Calculated properties

formula & symmetry & system & method & remark & result \\
\hline
cubic cadmium telluride & - & titanium interstitial & r2SCAN+rVV10 & - & net atomic charge of Ti from Bader analysis, defect charge state +3 1.41 e; net atomic charge of Ti from Bader analysis, defect charge state +2 1.26 e; net atomic charge of Ti from Bader analysis, defect charge state +1 1.00 e \\
amorphous In-Ga-Zn oxide (In:Ga:Zn = 1:4:1) & - & O atom (bonded to 1 In and 2 Ga; 3.07 Å from the defect) at an O vacancy with one H 2.5 Å away (charge +1; as H on metal; the missing O was bonded to 3 Ga; the metals nearest to the vacant site are Ga at 1.8 Å, Ga at 2.2 Å, Ga at 2.3 Å, Zn at 2.8 Å and Ga at 3.1 Å) & DFT-r2SCAN & such values missed their lab check; a learned potential made the glass & NQCC C_Q for ¹⁷O 5.80 MHz; EFG tensor asymmetry 0.19 \\
zincblende zinc selenide & - & arsenic-for-selenium substitution, net spin 0 μB at charge +1 and 1 μB at charge 0 & DFT-HSE06 & - & trap level E$_{t}$ − E$_{v}$ (0/+) 0.20 eV; donor ionization energy (0/+) 2.22 eV \\
bare hexagonal La2O3(0001) & - & C atom (bonded to O and Mo, and to La of the surface) of intact adsorbed Mo(CO)6, coverage 0.83 per nm² & PBEsol ΔSCF on r2SCAN+rVV10 geometries & its lab check passed, but had no case like this; a bond of the surface opens; a little less sure, as it converged slowly & C 1s core ionization energy (relative to the vacuum level of the surface with no adsorbate, calibrated using one experimental peak) 290.93 eV \\
4H-silicon carbide & #186 & sulfur-for-carbon substitution complexed with a sulfur-for-carbon substitution, 4H polytype, charge +1, spin 1/2, on the hexagonal site of C and the quasi-cubic site of C, about Cs symmetry, nucleus: Si with 4 C at 1.88 to 1.89 Å, 2.71 Å from the atom with the most spin & PBEsol on HSE06 geometries & the isotropic part lacks core polarization & ²⁹Si Fermi contact term 2.50 MHz; A$_{dip}$(²⁹Si) (A∥ = A$_{iso}$ + 2A_dip) -1.56 MHz \\
substitutional Ru (for Al) at the Al$_{3}$Sc/wurtzite-AlN (111)/(000$\bar{1}$) coincidence interface, AlN N-terminated & - & one solute atom per 1.16 nm², matched at 4:13 surface cells, rotated by 13.9°, AlN strained by 3.2% and 3.2% & DFT-r2SCAN & not checked against measurements; an idealized interface, with no sites tried inside the AlN; the conductor would break within itself first; the fracture surfaces are metastable & free-surface segregation energy (substitutional, bulk Al$_{3}$Sc reference, solute on the Al$_{3}$Sc fracture face, negative = binding) -0.21 eV \\
OH-terminated amorphous InGaZnO$_{4}$ (6.9 OH nm⁻²) & - & band of the Ga-O stretch of OH bonded to Ga and In (one mode per cell) at the reacting site after the step O-SiH2(NHtBu)* + H2O → O-SiH2(OH)* + tBuNH2 (earlier: SiH2(NHtBu)2 binds at O-H and loses NHtBu as tBuNH2), 1.2 nm² cell & rev-vdW-DF2 & not checked against measurements; one small patch, and a learned potential made the glass; the product may have lower forms & out-of-plane IR intensity per cell 2.7 km/mol \\
hafnium oxide (HfO$_{2}$) & - & Hf primary knock-on atom (PKA), monoclinic baddeleyite structure, axes a < b < c, β = 99°, bonded to 7 O, 192-atom cell at 0 K, kicked along [-1 0.71 -0.52], 22° from pointing at a bonded neighbour, on a line that passes 0.8 Å from the O atom 4.9 Å ahead & r2SCAN molecular dynamics & this method missed its lab check in oxides; from the kinematics of one head-on collision with a free atom & minimum hydrogen ion kinetic energy to reach the recoil threshold for any stable defect 1390 eV; minimum helium ion kinetic energy to reach the recoil threshold for any stable defect 362 eV; minimum boron ion kinetic energy to reach the recoil threshold for any stable defect 144 eV; minimum fluorine ion kinetic energy to reach the recoil threshold for any stable defect 89.4 eV; minimum argon ion kinetic energy to reach the recoil threshold for any stable defect 52.0 eV; minimum arsenic ion kinetic energy to reach the recoil threshold for any stable defect 37.3 eV \\
Zr substituting for one Al atom at a depth of 2.1 Å in Al/Co-terminated CoAl(110) & - & - & rev-vdW-DF2 & - & Zr z-coordinate relative to the top atoms of the clean slab (positive towards vacuum) -2.00 Å; off-center displacement of Zr 0.12 Å; Zr–Co NN distance 2.46 Å; Zr–Al NN distance 2.87 Å; Bader charge of the zirconium atom 1.23 e; largest shift in a host atom's position 0.17 Å \\
amorphous Ga-Zn oxide (Ga:Zn = 5:1) & - & Ga atom (bonded to 4 O at 1.80 to 1.97 Å), defect-free, quenched sample 7 & LAK on r2SCAN geometries & such values missed their lab check; a learned potential made the glass & gallium-71 quadrupolar coupling C_Q 24.0 MHz \\
bare (10$\bar{1}$0) surface of GaN & - & ordered monolayer of the phosphonic acid C12H24F3O3P (R-PO(OH)2 → RPO3H* + H*, R = 12,12,12-trifluorododecyl, H* on a surface anion), 4.06 molecules per nm², 2 per cell & r2SCAN+rVV10 on rev-vdW-DF2 geometries & not checked against measurements; protons moved, so the layer isn't quite the equation's product & average reaction energy per adsorbate (uncoated surface and gas as reference, negative = favourable) -5.54 eV \\
low-cristobalite SiO$_{2}$(101) with 4.9 NH$_{2}$ per square nanometre & - & etch step (*O)3Si(NH2) + HCl(g) → (*O)2SiCl(NH2) + *OH (HCl breaking the Si-O back bond), 1.63 nm² cell & RPBE//r2SCAN+rVV10 & not checked against measurements; the surface is metastable, as it has a lower form & energy of reaction (infinitely separated reactants to product) 1.30 eV; reaction energy at the most favourable site found (product relative to separated reactants) 0.61 eV \\
gas-phase reaction Zr(SiH3)4 → Zr(SiH3)3 + SiH3 & - & - & a collision-limit estimate on ωB97M-V//PBE0-D3(BJ) & not checked against measurements & log10 of an upper bound on the high-pressure rate constant in s⁻¹ at 300 °C -2.1; log10 of an upper bound on the high-pressure rate constant in s⁻¹ at 400 °C 0.9 \\
cyclo[C(CH$_{2}$O)CHCHCHCH] surface species on iridium (100) & - & - & r2SCAN+rVV10//rev-vdW-DF2 & the same calculation in rev-vdW-DF2 missed its lab check & ΔE$_{f}$ (vs. H$_{2}$O(g), CH$_{4}$(g), H$_{2}$(g)) 4.49 eV \\
gaseous P(NEtMe)2(OH) & - & name: bis(ethylmethylamino)(hydroxy)phosphine & ωB97M-V without VV10//ωB97X-D3(BJ) & - & μ$_{tot}$ 1.62 D \\
gas-phase dissociative electron attachment e⁻ + IrCp(CO)(thf) → IrCp(CO)⁻ + THF & - & thf: tetrahydrofuran & PBE0-D3(BJ)//ωB97X-D3(BJ) & not checked against measurements & reaction threshold energy from thermochemistry at 0 K -0.47 eV \\
vanadium nitride (VN) & #187 & vacancy-mediated tantalum diffusion, on V's site, paired with a vacancy of V & PBEsol on r2SCAN geometries & not checked against measurements; activation energies built on it missed their lab check & E$_{m}$ in the (001) plane 3.24 eV; upper limit on the migration energy for diffusion in all three dimensions 3.75 eV; highest saddle-point energy for solute jumps, relative to the most stable solute–vacancy pair 3.24 eV \\
cubic BAs & F-43m & Cu on B's site, in its lowest form at each charge & DFT-HSE06 & the spin is unsure; not checked against measurements & algebraically smallest eigenvalue of P$_{ij}$, the elastic dipole tensor, in the 0 charge state (positive if the crystal expands) 7.0 eV; intermediate eigenvalue of the elastic dipole tensor in charge state 0 (positive for lattice expansion) 7.7 eV; maximum eigenvalue of the elastic dipole tensor P$_{ij}$ for q = 0 (positive = expansive) 16.6 eV \\
one S atom on free-standing monolayer h-BN with a single B vacancy whose 3 rim atoms are replaced by O & - & - & rev-vdW-DF2 on r2SCAN+rVV10 geometries & r2SCAN+rVV10 missed the one such barrier measured; bonds of the sheet break open; partly strain, at r2SCAN+rVV10's lattice constant & transition-state energy E$_{TS}$ for penetration (isolated-atom reference) 1.34 eV; transition-state energy for passing through, relative to an adatom on the pristine sheet 2.31 eV \\
bimolecular oxidative-addition reaction between Rh(CH$_{2}$CHCH$_{2}$)(CO)$_{2}$(g) and HF(g) producing RhH(CH$_{2}$CHCH$_{2}$)F(CO)$_{2}$(g) & - & - & transition-state theory with Eckart tunneling on PW6B95-D3(BJ)//ωB97X-D3(BJ) & the same calculation in ωB97M-V missed its lab check on rates; may be far slower at low pressure & log10 of the high-pressure-limit rate constant (cm³ molecule⁻¹ s⁻¹) at 100 °C -35.3; log10 of the high-pressure-limit rate constant (cm³ molecule⁻¹ s⁻¹) at 200 °C -30.6; log10 of the high-pressure-limit rate constant (cm³ molecule⁻¹ s⁻¹) at 300 °C -27.5; log10 of the high-pressure-limit rate constant (cm³ molecule⁻¹ s⁻¹) at 400 °C -25.3 \\
Nb solute at the Σ3 (112)[1$\bar{1}$0] STGB in fcc Cu & - & one solute atom per 0.63 nm² & DFT-r2SCAN & not checked against measurements & free surface segregation energy E$_{seg}$ (bulk Cu substitutional reference, most stable site on either fracture surface, exothermic negative) -0.14 eV \\
gaseous Sn(tBu)(NMe2)2 & - & name: (tert-butyl)bis(dimethylamido)tin & G0W0@ωB97X-D3(BJ)//ωB97X-D3(BJ) & not checked against measurements & ionisation energy of occupied level 25, counted from the highest, degenerate levels grouped 25.1 eV; ionisation energy of occupied level 26, counted from the highest, degenerate levels grouped 26.9 eV \\
gallium zinc oxide (amorphous, 2 Ga per 1 Zn) & - & O atom (of a hydroxyl; neighbours Ga at 1.88 Å (which has 4 O), Zn at 2.02 Å (4 O); H at 0.980 Å; 0.98 Å from the defect) at interstitial H (charge +1; as a hydroxyl; nearest metals Ga at 2.4 Å, Zn at 2.4 Å, Ga at 2.6 Å, Ga at 3.1 Å and Ga at 3.3 Å), 1 eV broadening, energy scale calibrated to ZnO's measured peak & LAK with a full core hole on r2SCAN geometries & such values missed their lab check; a learned potential made the glass & rising-edge energy at 0.25 Mb in the O K-edge absorption spectrum 533.83 eV; center of gravity of the O K-edge absorption from 528 to 548 eV 539.55 eV; O K-edge XAS peak position (1st of 4 peaks) 535.3 eV; O K-edge XAS peak position (peak 2 of 4) 537.7 eV; oxygen K-edge NEXAFS peak position (3rd peak out of 4) 540.2 eV; 4th peak energy in O K-XANES (of 4 peaks) 543.2 eV \\
Si(100)-(2×1):H with one H per dimer Si atom & - & one impact of a neutral 50 eV Ar atom, incident at 55° from the normal, on a line that passes 1.07 Å from H 1.4 Å above the top and 1.85 Å from Si at the top, slab at 0 K & RPBE on r2SCAN geometries & not checked against measurements; a longer run might end differently; one trajectory, not a mean & residual energy change ΔE (relaxed slab and departed species at rest minus unperturbed slab and free projectile) 9.19 eV \\